First-principles data

Q: What does SG4 give for monoclinic LaScZr₂P₄ (P2/m, #10) (superlattice period 1 + 1)?
A: The enthalpy of formation is -1.46 eV atom⁻¹.

Experiment gives Ta2Al3 (phase not stated) a formation enthalpy of -94.6 kJ/mol (298 K, Knudsen effusion mass spectrometry).
Task: estimate the DFT (PBEsol) result for monoclinic Ta₂Al₃ (C2/m, #12).
Answer: enthalpy of formation -0.22 eV atom⁻¹

Task: estimate the hybrid DFT (HSE06) result for hexagonal Hf₄AgHgN₂ (P-6m2, #187) (superlattice period 1 + 1).
Answer: enthalpy of formation -0.96 eV atom⁻¹

As measured, InAs (F-43m) has a formation enthalpy of -58.6 kJ/mol (298 K).
Q: What does DFT (PBEsol) give for rock-salt InAs?
A: The enthalpy of formation is -0.06 eV atom⁻¹.